{"formula": "silicon (Si)", "sg": "Fd-3m", "case": "ordered alloy formed by replacing 1 out of every 32 Si atoms with Sn, I-43m Si31Sn cell, zero net charge, [111] tensile loading, transverse and shear stresses relaxed", "xc": "r²SCAN", "shortest Si–Si bond length at peak stress among bonds present in the unstrained crystal [Å]": 2.37, "longest Si–Si bond length at peak stress (bonds as defined in the unstrained crystal) [Å]": 2.82, "min. Si-Sn distance at max. stress (neighbors defined at zero strain) [Å]": 2.6, "length of the longest original Si–Sn bond at the stress maximum [Å]": 2.87}
{"formula": "C54 TiSi2 (211) twin boundary", "case": "a < b < c setting", "xc": "r²SCAN", "minimum Si-Si distance [Å]": 2.34, "minimum Si–Ti separation [Å]": 2.47, "minimum Ti-Ti distance [Å]": 2.85}
{"formula": "the (411) twin boundary in C11b WSi2", "xc": "r²SCAN", "minimum Si-Si distance [Å]": 2.25, "minimum Si–W separation [Å]": 2.45, "minimum W-W distance [Å]": 2.72}